{"compound": "monoclinic Sr3Al2N4", "space_group": "C2/c", "method": "r2SCAN", "Pugh's ratio B/G": 1.76, "longitudinal elastic wave velocity (vl) [km/s]": 6.27, "S-wave velocity VS [km/s]": 3.57, "average sound velocity [km/s]": 3.96, "θ_Debye [K]": 476, "minimum lattice thermal conductivity [W m-1 K-1]": 1.2}
{"compound": "monoclinic GdTa3O9", "space_group": "P2_1/m", "method": "r2SCAN", "Pugh's ratio B/G": 1.59, "longitudinal elastic wave velocity (vl) [km/s]": 5.62, "S-wave velocity VS [km/s]": 3.29, "average sound velocity [km/s]": 3.65, "θ_Debye [K]": 467, "minimum lattice thermal conductivity [W m-1 K-1]": 1.3}
{"compound": "CaAu2Sn3", "space_group": "C2/m", "method": "r2SCAN", "remark": "metallic, and in good metals electrons carry most of the heat", "Pugh's ratio B/G": 3.22, "longitudinal elastic wave velocity (vl) [km/s]": 3.09, "S-wave velocity VS [km/s]": 1.45, "average sound velocity [km/s]": 1.63, "θ_Debye [K]": 167, "minimum lattice thermal conductivity [W m-1 K-1]": 0.40}
{"compound": "orthorhombic Ag2SO4", "space_group": "Fddd", "method": "r2SCAN", "Pugh's ratio B/G": 6.20, "longitudinal elastic wave velocity (vl) [km/s]": 3.93, "S-wave velocity VS [km/s]": 1.43, "average sound velocity [km/s]": 1.63, "θ_Debye [K]": 203, "minimum lattice thermal conductivity [W m-1 K-1]": 0.66}